Compound  Space group  Theory  Result
K2TiSi6O15  Cc  r²SCAN  mean Bader charge (K) 0.90 e; mean Bader charge (Ti) 2.46 e; mean Bader charge (Si) 3.34 e; mean Bader charge (O) -1.62 e
MgPt$_4$ZnGa$_2$  R-3m, No. 166  r²SCAN  mean Bader charge (Mg) 1.65 e; mean Bader charge (Pt) -0.99 e; mean Bader charge (Zn) 0.70 e; mean Bader charge (Ga) 0.80 e
PbGe(PO$_4$)$_2$  C2/m, No. 12  r²SCAN  mean Bader charge (Pb) 1.59 e; mean Bader charge (Ge) 2.70 e; mean Bader charge (P) 3.89 e; mean Bader charge (O) -1.51 e
CaAg2ZrF8  I-4  r²SCAN  mean Bader charge (Ag) 0.79 e; mean Bader charge (Ca) 1.72 e; mean Bader charge (Zr) 2.89 e; mean Bader charge (F) -0.77 e